Computed values

An In atom (with a share of the trapped electrons; neighbours O at 2.08, 2.17, 2.27 and 2.54 Å; nearest metal Ga at 2.61 Å; 1.46 Å from the defect) at an O vacancy (charge 0; the missing O was bonded to 2 In and 1 Ga; nearest metals In at 1.5 Å, Ga at 1.9 Å, Zn at 3.0 Å, In at 3.1 Å and Ga at 3.4 Å) in low-density amorphous InGaZnO4 (4.75 g/cm³) was studied in r2SCAN (remark: not checked against measurements; a learned potential made the glass; includes a lasting rearrangement of the glass; with the core hole its sign may differ), where its initial-state In 1s core-level shift (CLS) from the mean In binding energy in the defect-free film equals 0.16 eV and its initial-state In 1s core-level binding energy shift relative to the same atom in the defect-free structure equals 0.13 eV.
An In atom (bonded to 7 O; to 5 O without the defect; 3.86 Å from the defect) at interstitial H (charge -1; as H on metal; nearest metals In at 1.8 Å, In at 2.0 Å, Ga at 3.3 Å, Ga at 3.4 Å and Ga at 3.5 Å) in amorphous In-Ga oxide (In:Ga = 3:1) was studied in r2SCAN (remark: not checked against measurements; a learned potential made the glass; usually not the lowest form at this charge; includes a lasting rearrangement of the glass; without the cell's charged background, about 0.2 eV higher per unit of positive charge; with the core hole its sign may differ), where its initial-state In 1s core-level shift (CLS) from the mean In binding energy in the defect-free film equals 0.05 eV and its initial-state In 1s core-level binding energy shift relative to the same atom in the defect-free structure equals -0.30 eV.